{"formula": "LaZnSbS", "sg": "R-3m, no. 166", "xc": "r2SCAN+rVV10", "nearest neighbours (Zn–Sb) [Å]": 2.74, "nearest neighbours (La–S) [Å]": 2.78}
{"formula": "Sc6Ru5Ge", "sg": "Immm", "xc": "DFT (r2SCAN)", "nearest neighbours (Sc–Ru) [Å]": 2.73, "nearest neighbours (Sc–Ge) [Å]": 2.84}